Computed values

rhombohedral perovskite LaAlO3, complex formed by a Ca dopant on a La site and a Ca dopant on a La site (Ca_La–Ca_La)
functional: HSE
remark: the host may rearrange around Ca_La–Ca_La(+1); a lower state of Ca_La–Ca_La(+1) may be missing; shallow levels aren't counted
highest stable charge: 1 e